1. amorphous ternary oxide containing gallium and zinc in a mole ratio of 1 to 1, O atom (bonded to 1 Ga and 3 Zn; 3.46 Å from the defect) at interstitial H (charge -1; as H on metal; nearest metals Zn at 1.7 Å, Ga at 1.8 Å, Zn at 2.6 Å, Ga at 2.7 Å and Zn at 2.7 Å): HSE06 on r2SCAN geometries (remark: such values missed their lab check; a learned potential made the glass; usually not the lowest form at this charge; the sign means little, as η is near 1) ¹⁷O NMR quadrupolar coupling parameter C_Q -2.97 MHz
2. amorphous ternary oxide containing gallium and zinc in a mole ratio of 5 to 1, O atom (bonded to 3 Ga; 2.61 Å from the defect) (the higher in coupling of 2 such) at an O vacancy holding two H (charge +2; as one H on metal and a hydroxyl; the missing O was bonded to 3 Ga; nearest metals Ga at 1.9 Å, Ga at 2.0 Å, Ga at 2.1 Å, Zn at 3.0 Å and Ga at 3.1 Å): HSE06 on r2SCAN geometries (remark: such values missed their lab check; a learned potential made the glass) ¹⁷O NMR quadrupolar coupling parameter C_Q 6.16 MHz
3. amorphous ternary oxide containing indium and gallium in a mole ratio of 2 to 1, O atom (bonded to 4 In; 2.91 Å from the defect) at interstitial H (charge +1; as a hydroxyl; nearest metals Ga at 2.3 Å, In at 2.4 Å, Ga at 2.6 Å, In at 3.0 Å and In at 3.4 Å): HSE06 on r2SCAN geometries (remark: such values missed their lab check; a learned potential made the glass) ¹⁷O NMR quadrupolar coupling parameter C_Q -1.85 MHz
4. amorphous ternary oxide containing gallium and zinc in a mole ratio of 1 to 5, O atom (bonded to 1 Ga and 2 Zn; 3.63 Å from the defect) at an O vacancy holding one H (charge +1; as H on metal; the missing O was bonded to 1 Ga and 3 Zn; nearest metals Ga at 1.7 Å, Zn at 2.0 Å, Zn at 2.3 Å, Zn at 2.4 Å and Zn at 3.4 Å): r2SCAN (remark: such values missed their lab check; a learned potential made the glass) ¹⁷O NMR quadrupolar coupling parameter C_Q 5.05 MHz, quadrupole asymmetry parameter η 0.66
5. amorphous In-Ga-Zn oxide (In:Ga:Zn = 1:4:1), O atom (bonded to 1 In and 2 Ga; 2.43 Å from the defect) at an O vacancy (charge +2; the missing O was bonded to 3 Ga; nearest metals Ga at 1.6 Å, Ga at 2.3 Å, Ga at 3.0 Å, Ga at 3.2 Å and Ga at 3.3 Å): r2SCAN (remark: such values missed their lab check; a learned potential made the glass; includes a lasting rearrangement of the glass; the sign means little, as η is near 1) ¹⁷O NMR quadrupolar coupling parameter C_Q -6.01 MHz, quadrupole asymmetry parameter η 0.95
6. amorphous ternary oxide containing indium and gallium in a mole ratio of 3 to 1, O atom (bonded to 3 In and 1 Ga at 2.02 to 2.22 Å), non-defective cell, melt-quench realization 7: LAK on r2SCAN geometries (remark: such values missed their lab check; a learned potential made the glass) ¹⁷O NMR quadrupolar coupling parameter C_Q 3.08 MHz
7. amorphous Ga2O3, O atom (bonded to 3 Ga; 1.86 Å from the defect) at interstitial H (charge -1; as a hydroxyl; nearest metals Ga at 2.5 Å, Ga at 2.5 Å, Ga at 2.7 Å, Ga at 2.9 Å and Ga at 3.1 Å): LAK on r2SCAN geometries (remark: such values missed their lab check; a learned potential made the glass; metals trap two of the electrons; the sign means little, as η is near 1) ¹⁷O NMR quadrupolar coupling parameter C_Q 2.16 MHz
8. In-Ga-Zn oxide (amorphous, 2:1:3 metal atomic ratio), O atom (bonded to 1 Ga and 3 Zn at 1.85 to 2.06 Å), non-defective cell, melt-quench realization 3: LAK on r2SCAN geometries (remark: such values missed their lab check; a learned potential made the glass) ¹⁷O NMR quadrupolar coupling parameter C_Q -2.77 MHz
9. amorphous ternary oxide containing indium and gallium in a mole ratio of 1 to 5, O atom (bonded to 1 In and 2 Ga; 2.90 Å from the defect) at an O vacancy (charge +2; the missing O was bonded to 3 Ga; nearest metals Ga at 1.7 Å, Ga at 2.1 Å, Ga at 2.2 Å, Ga at 2.5 Å and Ga at 3.3 Å): LAK on r2SCAN geometries (remark: such values missed their lab check; a learned potential made the glass) ¹⁷O NMR quadrupolar coupling parameter C_Q 5.08 MHz
10. amorphous In-Ga-Zn oxide (In:Ga:Zn = 10:1:1), O atom (bonded to 4 In; 3.31 Å from the defect) at an O vacancy (charge 0; the missing O was bonded to 3 In and 1 Ga; nearest metals Ga at 1.7 Å, In at 1.9 Å, In at 2.4 Å, In at 2.9 Å and In at 3.5 Å): HSE06 on r2SCAN geometries (remark: such values missed their lab check; a learned potential made the glass) ¹⁷O NMR quadrupolar coupling parameter C_Q 3.71 MHz
11. amorphous In-Ga-Zn oxide (In:Ga:Zn = 1:2:1), O atom (bonded to 1 In, 1 Ga and 2 Zn at 1.89 to 2.30 Å), defect-free, quenched sample 7: r2SCAN with semicore states (remark: such values missed their lab check; a learned potential made the glass) ¹⁷O NMR quadrupolar coupling parameter C_Q -3.42 MHz
12. In-Ga-Zn oxide (amorphous, 3:2:1 metal atomic ratio), O atom (bonded to 2 In, 1 Ga and 1 Zn; 3.69 Å from the defect) at interstitial H (charge +1; as a hydroxyl; nearest metals Zn at 2.3 Å, Ga at 2.4 Å, In at 2.6 Å, Ga at 3.0 Å and In at 3.0 Å): r2SCAN (remark: such values missed their lab check; a learned potential made the glass) ¹⁷O NMR quadrupolar coupling parameter C_Q -2.59 MHz, quadrupole asymmetry parameter η 0.61
13. amorphous ternary oxide containing indium and zinc in a mole ratio of 1 to 2, O atom (bonded to 2 In and 2 Zn; 2.84 Å from the defect) at an O vacancy holding two H (charge +2; as one H on metal and a hydroxyl; the missing O was bonded to 2 In and 1 Zn; nearest metals Zn at 1.9 Å, In at 2.0 Å, In at 2.0 Å, In at 3.2 Å and Zn at 3.9 Å): LAK on r2SCAN geometries (remark: such values missed their lab check; a learned potential made the glass) ¹⁷O NMR quadrupolar coupling parameter C_Q -3.38 MHz
14. amorphous ternary oxide containing gallium and zinc in a mole ratio of 1 to 2, O atom (bonded to 2 Ga and 1 Zn at 1.85 to 2.02 Å), non-defective cell, melt-quench realization 6: r2SCAN with semicore states (remark: such values missed their lab check; a learned potential made the glass) ¹⁷O NMR quadrupolar coupling parameter C_Q 5.10 MHz
15. amorphous ternary oxide containing indium and zinc in a mole ratio of 1 to 5, O atom (bonded to 4 Zn; 3.81 Å from the defect) at an O vacancy holding two H (charge 0; as two H on metals; the missing O was bonded to 2 In and 2 Zn; nearest metals Zn at 1.9 Å, In at 2.2 Å, In at 2.5 Å, Zn at 2.7 Å and Zn at 3.6 Å): r2SCAN (remark: such values missed their lab check; a learned potential made the glass) ¹⁷O NMR quadrupolar coupling parameter C_Q 2.63 MHz, quadrupole asymmetry parameter η 0.13
16. amorphous Ga-Zn oxide (Ga:Zn = 2:1), O atom (bonded to 1 Ga and 2 Zn; 2.73 Å from the defect) at an O vacancy with two H 3.4 and 5.8 Å away (charge +2; as one H on metal and a hydroxyl; the missing O was bonded to 2 Ga and 1 Zn; the metals nearest to the vacant site are Ga at 1.7 Å, Ga at 2.0 Å, Zn at 2.2 Å, Ga at 3.3 Å and Zn at 3.4 Å): LAK on r2SCAN geometries (remark: such values missed their lab check; a learned potential made the glass; includes a lasting rearrangement of the glass) ¹⁷O NMR quadrupolar coupling parameter C_Q 4.93 MHz
17. amorphous ternary oxide containing indium and gallium in a mole ratio of 1 to 1, O atom (bonded to 1 In and 3 Ga; 3.21 Å from the defect) at an O vacancy holding one H (charge -1; as H on metal; the missing O was bonded to 3 In and 1 Ga; nearest metals Ga at 1.7 Å, In at 2.0 Å, In at 2.4 Å, In at 2.7 Å and In at 2.9 Å): LAK on r2SCAN geometries (remark: such values missed their lab check; a learned potential made the glass; the structure isn't a minimum in HSE06; it may ionize in a larger cell; metals trap two of the electrons, and in HSE06 such forms are almost never as stable as charge +1) ¹⁷O NMR quadrupolar coupling parameter C_Q -2.65 MHz
18. amorphous In-Zn oxide (In:Zn = 5:1), O atom (bonded to 4 In at 2.13 to 2.33 Å), defect-free, quenched sample 6: r2SCAN with semicore states (remark: such values missed their lab check; a learned potential made the glass) ¹⁷O NMR quadrupolar coupling parameter C_Q 1.97 MHz
19. amorphous In-Ga-Zn oxide (In:Ga:Zn = 2:3:1), O atom (bonded to 1 In, 1 Ga and 1 Zn; 3.92 Å from the defect) at an O vacancy (charge 0; the missing O was bonded to 2 In and 1 Ga; nearest metals Ga at 1.5 Å, In at 2.4 Å, In at 2.5 Å, Zn at 2.9 Å and Ga at 2.9 Å): r2SCAN (remark: such values missed their lab check; a learned potential made the glass) ¹⁷O NMR quadrupolar coupling parameter C_Q 4.74 MHz, quadrupole asymmetry parameter η 0.15
20. In-Ga-Zn oxide (amorphous, 2:1:1 metal atomic ratio), O atom (neighbours Ga at 1.83 Å (which has 4 O), Zn at 1.90 Å (4 O), In at 2.18 Å (3 O); 2.27 Å from the defect) at an O vacancy holding one H (charge -1; as H on metal; the missing O was bonded to 1 In and 2 Ga; nearest metals Ga at 1.9 Å, Ga at 2.0 Å, In at 2.3 Å, In at 3.0 Å and Zn at 3.5 Å): HSE06 on r2SCAN geometries (remark: such values missed their lab check; a learned potential made the glass; it may ionize in a larger cell; metals trap two of the electrons, and in HSE06 such forms are almost never as stable as charge +1; the sign means little, as η is near 1) ¹⁷O NMR quadrupolar coupling parameter C_Q 3.66 MHz, quadrupole asymmetry parameter η 0.87
21. In-Ga-Zn oxide (amorphous, 3:1:2 metal atomic ratio), O atom (bonded to 1 In and 2 Ga; 2.64 Å from the defect) at an O vacancy holding one H (charge -1; as H on metal; the missing O was bonded to 1 In, 1 Ga and 2 Zn; nearest metals Ga at 2.0 Å, Zn at 2.1 Å, Zn at 2.1 Å, In at 2.5 Å and Ga at 3.3 Å): HSE06 on r2SCAN geometries (remark: such values missed their lab check; a learned potential made the glass; it may ionize in a larger cell; metals trap two of the electrons, and in HSE06 such forms are almost never as stable as charge +1) ¹⁷O NMR quadrupolar coupling parameter C_Q 4.74 MHz
22. In2O3 with an amorphous structure, O atom (bonded to 4 In; 3.63 Å from the defect) at an O vacancy (charge 0; the missing O was bonded to 4 In; nearest metals In at 1.9 Å, In at 2.0 Å, In at 2.4 Å, In at 2.5 Å and In at 3.6 Å): HSE06 on r2SCAN geometries (remark: such values missed their lab check; a learned potential made the glass; it may ionize in a larger cell) ¹⁷O NMR quadrupolar coupling parameter C_Q 1.46 MHz
23. amorphous InGaZnO4 quenched at 3 K/ps, O atom (bonded to 1 In, 1 Ga and 1 Zn at 1.82 to 2.15 Å), non-defective cell, melt-quench realization 6: LAK on r2SCAN geometries (remark: such values missed their lab check; a learned potential made the glass) ¹⁷O NMR quadrupolar coupling parameter C_Q 3.22 MHz
24. In-Ga-Zn oxide (amorphous, 3:1:1 metal atomic ratio), O atom (bonded to 2 In and 1 Ga; 3.60 Å from the defect) at interstitial H (charge -1; as H on metal; nearest metals In at 1.8 Å, In at 1.9 Å, In at 3.1 Å, In at 3.3 Å and Ga at 3.4 Å): HSE06 on r2SCAN geometries (remark: such values missed their lab check; a learned potential made the glass; usually not the lowest form at this charge) ¹⁷O NMR quadrupolar coupling parameter C_Q 4.47 MHz